LaVO₄ (lanthanum vanadate) in P2₁/c, temperature: 600 | r²SCAN+U | lattice thermal conductivity along the most conductive direction at 600 K (BTE, r2SCAN+U) 1.63 W/(m·K) | r2SCAN+U BTE mean phonon thermal conductivity at 600 K neglecting phonon-isotope scattering 1.45 W/(m·K) | relative weight of four-phonon processes in the scattering of heat-conducting phonons at 600 K (r2SCAN+U Boltzmann transport) 16.1 % | Λ_50 (r2SCAN+U phonon BTE, 600 K) 4.2 nm | κ_ph,a (600 K, r2SCAN+U BTE) 1.32 W/(m·K) | lattice thermal conductivity along the b axis at 600 K (BTE, r2SCAN+U) 1.39 W/(m·K)
Na₃Al₃Te₂O₁₂ in Ia-3d | r²SCAN | formation energy from the elements -2.20 eV per atom